First-principles data

With r2SCAN+rVV10, we obtain for H2 adsorbed on a full inhibitor layer of ethanol (bound by EtOH → C2H5O* + ½ H2; 4.7 per nm²) on clean (111) facet of Cu (1.48 nm² of surface per supercell) a shortest H(molecule)–H(surface) distance of 2.52 Å and a net Bader charge of the adsorbed molecule of 0.00 e.
With transition-state theory on HSE06-D3(BJ)//r2SCAN+rVV10, we obtain for the reaction [C6H5O]* + MoO2Cl2 → Cl* + [C6H5O]MoO2Cl at a full inhibitor layer of phenol (bound by phenol → C6H5O* + H*; 1.7 per nm²) on non-crystalline Si₃N₄ with 4.3 surface NH₂ and 4.3 surface NH per square nanometer (surface cell area 1.16 nm², p = 10 Pa) (remark: not checked against measurements; its edge-sharing tetrahedra may be unusually reactive; one patch of a glass that a learned potential made; the slab has a lower form; with estimated vibrations) a common logarithm of the net per-site reaction rate in s⁻¹ at 250 °C, competition from other reactions ignored of -6.8, a common logarithm of the net per-site reaction rate in s⁻¹ at 400 °C, competition from other reactions ignored of -4.0 and a common logarithm of the net per-site reaction rate in s⁻¹ at 550 °C, competition from other reactions ignored of -3.3.
Calculations on the fragmentation of an isolated SnCl₂(NH₂)₂ molecule into SnCl₂(NH₂)⁻ and NH₂ upon electron attachment with r2SCAN-D4//ωB97X-D3(BJ) (remark: not checked against measurements) yield a thermodynamic energy threshold E_thr at 0 K of -0.50 eV.
Calculations on CaGeNi in P4/nmm, No. 129 (after r2SCAN structural relaxation) with r2SCAN+SOC + Boltzmann transport with a constant mean free path (remark: the same calculation in r2SCAN missed its lab check; so anisotropic that a polycrystal's value can lie far from the mean) yield a weak-field ordinary Hall coefficient at 295 K with the magnetic field along the a axis of 1.01 ×10⁻¹⁰ m³/C, a low-field ordinary Hall coeff. (295 K, B ∥ c, n-type negative) of 1.09 ×10⁻¹⁰ m³/C and an ordinary Hall effect (OHE) coefficient averaged over orientations at 295 K (weak field, negative for electrons) of 1.04 ×10⁻¹⁰ m³/C.
With optB88-vdW//rev-vdW-DF2, we obtain for chain-C6 adsorbed on Si-terminated tetragonal WSi2(112) (chain-C6: a chain of bare carbon atoms) (remark: the same calculation in rev-vdW-DF2 missed its lab check) a formation energy (reference species: CH₄(g), H₂(g)) of 9.87 eV.
Calculations on wurtzite AlN with 25% In on the cation sublattice (0 GPa, Al₃₆In₁₂N₄₈ quasirandom supercell, single configuration) with DFT (LDA) (remark: the same calculation in r2SCAN+rVV10 missed its lab check) yield an electronic dielectric constant in the basal plane of 5.10 and an out-of-plane optical dielectric constant (parallel to c) of 5.34.
Calculations on interstitial copper (Cuᵢ) in MoC (molybdenum monocarbide) in P6̄m2, No. 187 with PBEsol on r2SCAN geometries (remark: not checked against measurements) yield a dissolution energy of Cu, referenced to bulk Cu of 5.82 eV.
With DFT (r2SCAN), we obtain for an H atom (neighbours Zn at 1.67 Å (which has 2 O), Zn at 1.75 Å (4 O); nearest O at 2.66 and 2.82 Å; H at 1.80 Å) at an O vacancy holding two H (charge +1; as two H on metals; the missing O was bonded to 1 Ga and 2 Zn; nearest metals Zn at 1.7 Å, Zn at 2.6 Å, Ga at 3.5 Å, Zn at 3.5 Å and Zn at 3.5 Å) in amorphous InGaZnO4 (remark: a learned potential made the glass; this form is never the stable one in HSE06) a ¹H isotropic hyperfine coupling constant of 474 MHz, a principal ¹H hyperfine coupling constant of least magnitude of 469 MHz, an intermediate-magnitude principal value of the ¹H hyperfine tensor of 472 MHz and a largest-magnitude principal value of the ¹H hyperfine tensor of 480 MHz.
Calculations on a (111) superlattice of rock-salt MgO and BeO (4 and 2 cation planes in turn, stress-free, space group P1) with HSE06 on r2SCAN+rVV10 geometries (remark: not checked against measurements; the rock-salt cell is partly reconstructed; functionals give different space groups) yield a calculated energy gap of 6.10 eV.
With transition-state theory on rev-vdW-DF2//r2SCAN+rVV10, we obtain for the reaction [C2H3O2]* + WF6 → F* + [C2H3O2]WF5* at a full inhibitor layer of acetic acid (bound by AcOH → C2H3O2* + ½ H2; 5.6 per nm²) on clean (100)-oriented TiN surface (surface cell area 1.78 nm², p = 10 Pa) (remark: not checked against measurements; an unconfirmed saddle; its electronic state is in doubt; the adsorbed precursor is ionized, so this holds only at about one per cell; the product can fall back, so it assumes a further step that takes 1 s; with estimated vibrations) a common logarithm of the net per-site reaction rate in s⁻¹ at 250 °C, competition from other reactions ignored of -10.3, a common logarithm of the net per-site reaction rate in s⁻¹ at 400 °C, competition from other reactions ignored of -10.9 and a common logarithm of the net per-site reaction rate in s⁻¹ at 550 °C, competition from other reactions ignored of -11.3.
With transition-state theory on RPBE//r2SCAN+rVV10, we obtain for the etch step (*O)3SiF + HCl(g) → (*O)2SiClF + *OH (HCl breaking the Si-O back bond) on α-cristobalite SiO2(101) with 4.9 single silanols per nm² (1.63 nm² cell) (remark: r2SCAN+rVV10 missed its lab check on barriers) a common logarithm of the reaction frequency per free site in s⁻¹ at 25 °C, gas supplied at 1 Torr of -23.6, a common logarithm of the reaction frequency per free site in s⁻¹ at 250 °C, gas supplied at 1 Torr of -12.5, a common logarithm of the reaction frequency per free site in s⁻¹ at 600 °C, gas supplied at 1 Torr of -6.5 and a log10 of the unimolecular rate constant in s⁻¹ at 25 °C, adsorbed state to transition state of -15.9.
Calculations on an adatom of O on free-standing monolayer MoS2 (2H) under 2% biaxial compression with hybrid DFT (HSE06) (remark: not checked against measurements) yield a neutral defect formation energy referenced to O₂ gas of -0.30 eV.
With rev-vdW-DF2, we obtain for the AbbA CbA structure of the antiparallel (AP) bilayer with HfSe₂ above GaSe (site letters run upward, cations lowercase and anions uppercase, layers constrained to equal in-plane lattice constants) (remark: not checked against measurements; sensitive to the choice of valence shells) an E − E(AbbA BaC) of -18.15 meV per unit cell and a distance from the top atomic plane of the lower layer to the bottom atomic plane of the upper layer of 3.084 Å.
With ωB97M-V/SMD//B3LYP-D4 with no outer waters, we obtain for the aqueous [SbOF₂(OH)₃]²⁻ ion (singlet state, octahedral geometry) an intrinsic atomic orbital partial charge on antimony of 2.39 e, an average intrinsic atomic orbital (IAO) charge per F ligand of -0.70 e, an IAO group charge averaged over the hydroxide ligands of -0.58 e, a net charge on the oxo O atom from IAO population analysis of -1.25 e and a net atomic charge of the most positive H from IAO population analysis of 0.391 e.
Calculations on a defect pair of a boron monovacancy and interstitial hydrogen (V_B–Hᵢ) in cubic boron monoarsenide (minimum-energy configuration at every charge state) with HSEsol (remark: not checked against measurements) yield a relaxation volume for q = -1, E_F at the VBM of 0.6 Å3, a relaxation volume (charge state -1, electron reservoir at the CBM) of 1.6 Å3, a (dE_f/dε_∥)_min over orientations, (001) biaxial strain, tension positive, q = -1, E_F = E_VBM of -41 meV/%, a max. slope of formation energy vs. (001) biaxial tensile strain across orientational variants of the defect, q = -1, E_F = VBM of 56 meV/%, a dE_f/dε for uniaxial stress ∥ [110] (ε > 0 in tension, q = -1, E_F = E_VBM, min. over orientations) of -20 meV/% and a max. dE_f/dε over orientations (uniaxial stress ∥ [110], tensile ε > 0, q = -1, E_F = E_VBM) of 57 meV/%.
Calculations on Al4Ca in I4/mmm with DFT (r2SCAN) (remark: not checked against measurements) yield a (ρ₀λ)_a, constant mean free path of 15.5 ×10⁻¹⁶ Ω m², a c-axis ρ₀λ figure of merit in the constant-mean-free-path approximation of 37.2 ×10⁻¹⁶ Ω m² and a directionally averaged resistivity–mean free path product, constant-λ approximation of 19.2 ×10⁻¹⁶ Ω m².
With hybrid DFT (HSE06), we obtain for wurtzite Al₀.₆₇Sc₀.₃₃N co-doped with Ti on 4.17% of cation sites and C on 4.17% of anion sites (0 GPa, Al₃₀Sc₁₆Ti₂C₂N₄₆ quasirandom supercell, single configuration) (remark: not checked against measurements) an a of 3.285 Å and a c-axis lattice constant of 4.966 Å.
With DFT (r2SCAN), we obtain for an In atom (neighbours O at 2.07, 2.10, 2.14, 2.22 and 2.29 Å; nearest metal Ga at 3.03 Å) in amorphous ternary oxide containing indium and gallium in a mole ratio of 3 to 1 (melt-quench model no. 2, without defects) (remark: not checked against measurements; a learned potential made the glass) an In 1s binding energy shift without final-state effects, relative to the In average in the defect-free film of -0.09 eV.
Calculations on the gas-phase dissociative ionization e⁻ + n-C5H12 → CH3CH2CH2CH2CH2⁺ (rearranged) + H + 2 e⁻ (parent molecule: pentane) with r2SCAN-D4//ωB97X-D3(BJ) yield a thermodynamic energy threshold E_thr at 0 K of 11.03 eV.
Calculations on the etch step (*Si)2(*SiH)Si(OH) + H2O(g) + H2O(g) → (*Si)(*SiH)Si(OH)2 + *SiH + H2O(g) (H2O breaking the Si-Si back bond, with a second H2O as the proton's relay) on Si(100)-(2×1), with one H on each dimer atom (1.18 nm² cell) with transition-state theory on r2SCAN+rVV10 (remark: this method missed its lab check on barriers) yield a log10 of the unimolecular rate constant in s⁻¹ at 25 °C, adsorbed state to transition state of -14.9, a log10 of the unimolecular rate constant in s⁻¹ at 250 °C, adsorbed state to transition state of -4.0 and a log10 of the unimolecular rate constant in s⁻¹ at 600 °C, adsorbed state to transition state of 1.7.
With RPBE//r2SCAN+rVV10, we obtain for the etch reaction ZnF2(s) + H2(g) → ZnHF(g) + HF(g) of ZnF₂ bulk phase in P42/mnm (remark: only r2SCAN+rVV10 has a lab check's verdict) an energy of the overall reaction per atom removed of 1.45 eV.
Calculations on the aqueous cleavage of the Si-O bond of SiF3-OSO2OH (a cluster model of SiO2 in sulfuric acid) by OH⁻ (associative attack at 1 molar etchant, with 3 more water molecules included explicitly) with PBE0-D3(BJ)/SMD//B3LYP-D4 (remark: this method missed its lab check) yield a free energy of activation ΔG_act (25 °C, max. rise from reactants or any prior minimum) of 19.9 kJ mol⁻¹ and a lg(k/s⁻¹) per bond from Eyring theory at 25 °C and c(etchant) = 1 mol/L of 9.3.
With PBEsol on r2SCAN geometries, we obtain for an interstitial Ru atom in fluorinated silicate glass (SiOF) containing 7% F (charge q = 0, average of all cells) (remark: not checked against measurements; the glass is a bond-switching model) a diffusion barrier for 10 Å of travel starting at the global-minimum site of 1.47 eV.
With r2SCAN ΔSCF, we obtain for a Ga atom (with a share of the trapped electrons; neighbours O at 1.86, 1.87 and 1.91 Å; nearest metal Zn at 2.70 Å; 1.61 Å from the defect) at an O vacancy (charge 0; the missing O was bonded to 2 Ga and 1 Zn; nearest metals Zn at 1.6 Å, Ga at 1.6 Å, Ga at 1.6 Å, Ga at 3.1 Å and Ga at 3.3 Å) in a-InGaZnO (In:Ga:Zn = 1:2:1) (remark: not checked against measurements; a learned potential made the glass) a Ga 2p core-level shift (CLS) from the mean Ga binding energy in the pristine film of 0.04 eV.